Calculated properties

Within rev-vdW-DF2 with spin-orbit coupling, bilayer α-In2Se3 with oppositely polarized layers (tetrahedral sides inward) in AcBbA BcCaB registry (biaxially strained by -1%, stacking written from the bottom layer up, anion sites capitalized) (remark: not checked against measurements; a layer's own planes slip at some shifts, so it may keep its form only by symmetry) is found to have a calculated band-gap energy of 0.41 eV.

The reaction [C4H10O3P]H* + Hf(NMe2)4 → [C4H10O3P]Hf(NMe2)3* + HNMe2 (Hf(NMe2)4 = tetrakis(dimethylamido)hafnium) at a full inhibitor layer of butylphosphonic acid (bound by BuPO3H2 → PC4H10O3* + H*; 3.8 per nm²) on bare C54-TiSi2(001) (1.57 nm² cell) was studied in r2SCAN+rVV10 (remark: not checked against measurements; other bonds change too; the slab has a lower form), where its E(adsorbed products) − E(separated reactants) equals -1.36 eV and its ΔE, separated reactants → separated products equals -0.38 eV.

Within ωB97X-D3(BJ), gaseous Ru(EtCp)Me⁻ (doublet, anion of: (ethylcyclopentadienyl)(methyl)ruthenium) (remark: a ground state's spin is unsure) is found to have a shortest distance from the central ruthenium atom to a ligand carbon atom of 2.095 Å, a longest center-to-ligand Ru–C distance of 2.329 Å and a C-Ru-EtCp angle of 143 degrees.

initially bare Si(100), with buckled dimers (p(2×2)), after adsorbing 5.1 F per nm² (1.18 nm² cell) was studied in HSE06//r2SCAN+rVV10 (remark: r2SCAN+rVV10 missed its lab check on level shifts), where its vacuum-level shift ΔE_vac from the unmodified surface, with the slab-interior potential as reference equals 1.00 eV.